formula; symmetry; system; method; remark; result
Al4AsSb3; Cm, no. 8; neutral As vacancy, periodic cell with 32 atoms; PBE+D3; doubtful: the moment doesn't fit the electron count, so bands are partly filled on this k-mesh; "net μ_spin per cell 0.678 Bohr magnetons; max. atomic spin moment ms 0.137 Bohr magnetons"
CHfOSr; R3m, no. 160; (11-20) facet, 6.9 Å thick film; PW91; doubtful: it includes the strain energy of another functional's geometry; surface energy 1.2 J m-2
TiGeO4; P-421m; neutral Ge vacancy, 24-atom cell; HSE; -; "calculated widest band gap in the vicinity of the Fermi level 1.340 eV; calculated E_gap (HOMO-LUMO) 0.935 eV; net μ_spin per cell 4 Bohr magnetons; max. atomic spin moment ms 0.943 Bohr magnetons"
Cd3Mg3S3Se2Te; P31m, no. 157; -; DFT-LDA; -; average electron effective mass 0.15 m0
Mg3Cd2ZnO6; C2/m; -; MACE-MPA-0 (machine-learned potential); -; average volume per atom 11 Å^3/atom
BaHf2O6Sr; Cmmm, no. 65; -; GGA-PBE; -; heat of formation -3.3 eV per atom
AlAs4GaIn2; Cm, no. 8; (010) facet, 4.2 Å thick film; GGA-PBE; -; electron affinity (EA) 3.6 eV
O6Si2Sn; C2, no. 5; -; rigid-ion Morse (force field); doubtful: it relaxed to a cell whose proportions differ from the given one's by over 8%; average volume per atom 15 Å^3/atom
MoSi7C8; R3m; N substituting for C (site 5 of 8), 4.17% N; GFN1-xTB (tight binding); -; electronic DOS in a window of about ±0.4 eV centered on the Fermi energy 0.152 states/eV per atom
GeSi11; P-4m2, no. 115; Al atom occupying a Si lattice site (site 3 of 6), dopant: Al, 9.09%; GGA-PBE; -; "cell parameter a 3.879 Å; c lattice constant 16.86 Å; average bond length at the dopant site (4 nearest neighbors) 2.493 Å; change in average atomic volume 2.260 %"
NiPd3Pt4Si8; Pm, no. 6; -; GGA-PBEsol; -; "electronic DOS in a window of about ±0.4 eV centered on the Fermi energy 0.264 states/eV per atom; mixing energy relative to PtNiSi2 and PtPdSi2 in the Pm structure 2.335 meV/atom"
SrCeO3; P3m1; (11-20) surface, 7.7 Å film; GGA-PBE; -; ionization potential 4.3 eV
As3PTa4; C2, no. 5; neutral Ta vacancy (site 2 of 3), relative to the pure elements, supercell of 32 atoms; rSCAN; doubtful: it includes the strain energy of another functional's geometry; E_f 3.4 eV
alpha-bismuth selenide; -; atomically thin sheet, 2-layer slab; r²SCAN; -; electron affinity (EA) 5.0 eV
SeTe2Zn3; I-4m2, no. 119; neutral Te-on-Se antisite defect, relative to the pure elements, supercell of 30 atoms; PBEsol+D3(BJ); doubtful: it includes the strain energy of another functional's geometry; E_f 0.6 eV
Pb3Se2Te; Immm, no. 71; (001) facet, 19.8 Å thick film; GGA-PBEsol; -; ionization potential 4.4 eV